DFT results

atomic O adsorbed on Sc/Si-terminated ScSi(010) (axes c < a < b); rev-vdW-DF2 (remark: the program warned about an electronic state); shortest adsorbate-to-substrate O–Sc bond distance: 1.94 Å